Calculated properties

r²SCAN + Landauer transport predicts that Co at the Σ17 (410)[001] symmetric tilt grain boundary in fcc Cu (substituting for Cu, 3.79 solute atoms per nm²) (remark: this method missed its lab check on pure metals' clean boundaries; the functionals differ widely on the added resistance; what a magnetic solute adds depends strongly on the functional; may not be converged) has an increase in resistance-area product over the clean boundary of 0.031 fΩ m², an areal resistance of 0.160 fΩ m², a 1 − T̄ (T̄ = mean electron transmission probability) of 15.4 % and an area-normalized Landauer conductance of 0.9606 ×10¹⁵ S/m². PBEsol + Landauer transport gives the Σ7(321)[-111] symmetric tilt GB of CsCl-type RuAl with Ni replacing Al (3.0 solute atoms per nm²) (remark: the same calculation in r2SCAN missed its lab check on pure metals' clean boundaries; may not be converged) an increase in resistance-area product over the clean boundary of 0.18 fΩ m², an areal resistance of 1.25 fΩ m², a 1 − T̄ (T̄ = mean electron transmission probability) of 63.2 % and an area-normalized Landauer conductance of 0.5043 ×10¹⁵ S/m². PBEsol + Landauer transport predicts that Sn solute at the Ir Σ5(310)[001] STGB (fcc) (substituting for Ir, 1.07 solute atoms per nm²) (remark: the same calculation in r2SCAN missed its lab check on pure metals' clean boundaries; may not be converged) has an increase in resistance-area product over the clean boundary of 0.005 fΩ m², an areal resistance of 0.789 fΩ m², a 1 − T̄ (T̄ = mean electron transmission probability) of 61.9 % and an area-normalized Landauer conductance of 0.7844 ×10¹⁵ S/m². r²SCAN + Landauer transport gives Mg at the Σ11 (113)[1-10] symmetric tilt grain boundary in fcc Rh (substituting for Rh, 1.19 solute atoms per nm²) (remark: this method missed its lab check on pure metals' clean boundaries; may not be converged) an increase in resistance-area product over the clean boundary of 0.066 fΩ m², an areal resistance of 0.261 fΩ m², a 1 − T̄ (T̄ = mean electron transmission probability) of 38.1 % and an area-normalized Landauer conductance of 1.462 ×10¹⁵ S/m². r²SCAN + Landauer transport gives Mn substituting for Al at the Σ5 (310)[001] symmetric tilt grain boundary in θ-CuAl2 (2.2 solute atoms per nm²) (remark: this method missed its lab check on pure metals' clean boundaries; may include another fault beside the boundary; what a magnetic solute adds depends strongly on the functional; may not be converged) an increase in resistance-area product over the clean boundary of 0.136 fΩ m², an areal resistance of 0.638 fΩ m², a 1 − T̄ (T̄ = mean electron transmission probability) of 37.1 % and an area-normalized Landauer conductance of 0.5817 ×10¹⁵ S/m². LAK + Landauer transport gives Mg at the Σ9 (114)[1-10] symmetric tilt grain boundary in bcc W (substituting for W, 4.69 solute atoms per nm²) (remark: the same calculation in r2SCAN missed its lab check on pure metals' clean boundaries; may not be converged) an increase in resistance-area product over the clean boundary of 0.19 fΩ m², an areal resistance of 1.74 fΩ m², a 1 − T̄ (T̄ = mean electron transmission probability) of 57.0 % and an area-normalized Landauer conductance of 0.3283 ×10¹⁵ S/m². LAK + Landauer transport predicts that Ru_Al substitutional defect at the Σ3 (112)/[1-10] symmetric tilt GB in L1₂ Al3Sc (1.22 solute atoms per nm²) (remark: the same calculation in r2SCAN missed its lab check on pure metals' clean boundaries; may not be converged) has an increase in resistance-area product over the clean boundary of 0.46 fΩ m², an areal resistance of 2.23 fΩ m², a 1 − T̄ (T̄ = mean electron transmission probability) of 55.6 % and an area-normalized Landauer conductance of 0.2492 ×10¹⁵ S/m². PBEsol + Landauer transport gives magnesium incorporated on nickel sites at the Σ9 symmetric tilt GB (plane (221), rotation axis [1-10]) in CsCl-type NiAl (1.35 solute atoms per nm²) (remark: the same calculation in r2SCAN missed its lab check on pure metals' clean boundaries; a lower structure may exist; may not be converged) an increase in resistance-area product over the clean boundary of -0.040 fΩ m², an areal resistance of 1.02 fΩ m², a 1 − T̄ (T̄ = mean electron transmission probability) of 52.0 % and an area-normalized Landauer conductance of 0.5108 ×10¹⁵ S/m².